DFT results

Compound	Space group	Case	Method	Result
AlN	P63mc	wurtzite structure, in shear on (11-22) along [-1-123], other stresses relaxed	r²SCAN	shortest Al–N bond length at peak stress among bonds present in the unstrained crystal 1.85 Å; largest separation of initially neighbouring aluminum and nitrogen atoms at the highest stress reached 1.96 Å
gaseous Al(Me-amd)⁺	-	doublet, cation of: (N,N'-dimethylacetamidinato)aluminium	ωB97X-D3(BJ)	shortest Al–N bond length (central atom to ligand) 1.857 Å; longest Al–N distance from the central atom to a ligand 1.862 Å; angle N-Al-N 73 degrees
gaseous [Al(NEtMe)3]2	-	-	PBE0-D3(BJ)	r_min(Al–N), centre to ligand 1.811 Å; longest Al–N coordination distance at the Al center 1.984 Å; partial charge on the central Al from IAO population analysis 1.14 e; atoms-in-molecules (AIM) charge of the central Al atom 2.47 e; distance between the two central atoms 2.791 Å
GaN	P6₃mc	ordered Al-for-Ga substitution (1 per 2 Ga sites), B4 (wurtzite) lattice, electrically neutral P3m1 cell of GaAlN₂, layered ordering with all-Al (0001) planes, [-12-10] shear deformation on (10-10), all other stresses held at zero	r²SCAN	shortest Al–N bond length at peak stress among bonds present in the unstrained crystal 1.88 Å; largest separation of initially neighbouring aluminum and nitrogen atoms at the highest stress reached 1.96 Å; shortest Ga–N bond length at peak stress among bonds present in the unstrained crystal 1.91 Å; largest separation of initially neighbouring gallium and nitrogen atoms at the highest stress reached 1.98 Å
gaseous Al(triaz)3	-	triaz: 1,3-diisopropyltriazenido	PBE0-D3(BJ)	r_min(Al–N), centre to ligand 1.983 Å; longest Al–N coordination distance at the Al center 1.996 Å; partial charge on the central Al from IAO population analysis 0.85 e; atoms-in-molecules (AIM) charge of the central Al atom 2.51 e